[r²SCAN+rVV10] LiBaAgSiTe4 (I-4), (110) surface: specific surface energy = 0.48 J/m^2
[Meep, on r²SCAN] W2Re4Ir (Cmcm, No. 63): polarization extinction ratio (PER) of the wire grid at 365 nm = 42.9 dB, transmission of the wire grid at 365 nm = 63 %
[r2SCAN] BaZr2N3 (P-3m1, No. 164): atomic volume = 14.6 A^3/atom
[Boltzmann equation in r²SCAN] MgZn2O3 (P3m1, No. 156), temperature: 300: Tr(κ_L)/3 (r2SCAN, T = 300 K) = 30.8 W/(m K), lattice thermal conductivity along the least conductive direction at 300 K (BTE, r2SCAN) = 17.65 W/(m K), lattice thermal conductivity anisotropy ratio κ_max/κ_min at 300 K (BTE, r2SCAN) = 2.12, r2SCAN Boltzmann-equation mean phonon linewidth relative to frequency at 300 K = 0.75 %, off-diagonal share of the lattice thermal conductivity at 300 K from r2SCAN Boltzmann transport = 0.89 %
[HSE06] Bi2Sn2Se5 (P-3m1, No. 164): calculated electronic band gap = 0.65 eV
[r2SCAN] TiTa7 (Pm-3, No. 200): ρ = 14.96 g/cm3, cohesive energy E_c = 7.53 eV per atom, D(E_F) = 1.004 per eV per atom
[r2SCAN] Be3SiAs2Te2 (Cmm2): compression modulus = 70 GPa
[r2SCAN] PtGaAl (F-43m, No. 216): atomic volume = 17.2 A^3/atom
[r2SCAN] FeCo2B (Pnma, No. 62): total magnetic moment per atom = 1.39 μB per atom
[HSEsol] zincblende Ge0.5Si0.5 (F-43m, No. 216): calculated electronic band gap = 1.00 eV [observed: Ge0.5Si0.5 (alloy, amorphous): optical gap 1.43 eV (film, hydrogenated a-Si,Ge:H, about 50 at.% Ge, magnetron sputtered, Tauc plot)]
[r2SCAN] La2Pt2O7 (Fd-3m, No. 227): modulus of elasticity in shear = 78 GPa, E-modulus = 206 GPa
[r²SCAN+rVV10, for the best-conducting or the mean polarisation] Na5Sn2Bi (P4/mmm, No. 123): energy of the first plasmon for the polarisation of highest conductivity or averaged over polarisations = 2.72 eV
[r²SCAN+rVV10] BiSbTe2Se2 (Cm, No. 8): modulus of elasticity in shear = 12 GPa, E-modulus = 32 GPa
[r²SCAN, from the elastic constants] BeSiN2 (P-4m2): polycrystalline P-wave velocity V_P = 12.44 km s⁻¹, v_t (polycrystal) = 7.71 km s⁻¹, elastic Debye temperature = 1236 K
[r²SCAN+rVV10] Sn2AsTe (R-3m, No. 166): compression modulus = 59 GPa
[r2SCAN] NaHg8 (I4/mmm, No. 139): E_f = -0.11 eV per atom